Simulation summary

Task: estimate the r2SCAN shifted to the HSE06 gap result for Na3In3SnO8 (R-3m).
Answer: direct absorption edge (α = 1 μm⁻¹) 4.25 eV, theoretical onset–gap separation (E$_{onset}$ − E$_{gap}$) 0.45 eV, direct absorption edge (α = 10 μm⁻¹) 4.74 eV, direct absorption coefficient at 589 nm 0.00 per μm and η$_{max}$ of an ideal 0.5 μm thick solar cell (direct transitions only) 0.0 %

Task: estimate the r2SCAN shifted to the HSE06 gap result for trigonal Na$_{2}$PbF$_{6}$ (#162).
Answer: direct absorption edge (α = 1 μm⁻¹) 5.71 eV, theoretical onset–gap separation (E$_{onset}$ − E$_{gap}$) 0.06 eV, direct absorption edge (α = 10 μm⁻¹) 6.09 eV, direct absorption coefficient at 589 nm 0.00 per μm and η$_{max}$ of an ideal 0.5 μm thick solar cell (direct transitions only) 0.0 %